First-principles data

Formula & Symmetry & Theory & Atomic volume [A^3/atom] \\
\hline
NaIr2GaAs & P4/nmm & r²SCAN & 17.3 \\